{"formula": "AgVOSe", "sg": "#25", "xc": "DFT (PBEsol)", "lattice constant a [Å]": 3.523, "lattice parameter b [Å]": 3.714, "unit-cell parameter c [Å]": 5.436, "mass density [g cm⁻³]": 5.925, "mean nearest-neighbor separation [Å]": 2.115}
{"formula": "ordered CdS₀.₅Se₀.₂₅Te₀.₂₅", "sg": "#156", "xc": "DFT (PBEsol)", "lattice constant a [Å]": 4.281, "unit-cell parameter c [Å]": 14.04, "mass density [g cm⁻³]": 5.367, "mean nearest-neighbor separation [Å]": 2.577}
{"formula": "Cd4Te3Se", "sg": "P-43m", "case": "-1% biaxial strain in the (111) plane", "xc": "DFT (PBE)", "lattice constant a [Å]": 6.489, "mass density [g cm⁻³]": 5.539, "mean nearest-neighbor separation [Å]": 2.761, "shortest bond length from Se to its first coordination sphere [Å]": 2.713, "maximum first-shell bond length around selenium [Å]": 2.719, "strain along the (111) plane normal [%]": 0.801}
{"formula": "Ba₂Mn₂Sb₃Bi", "sg": "#107", "case": "+3% biaxial strain in the (001) plane", "xc": "DFT (PBE)", "lattice constant a [Å]": 4.626, "unit-cell parameter c [Å]": 24.15, "mass density [g cm⁻³]": 6.160, "mean nearest-neighbor separation [Å]": 3.112, "shortest bond length from Sb to its first coordination sphere [Å]": 2.761, "maximum first-shell bond length around antimony [Å]": 3.619}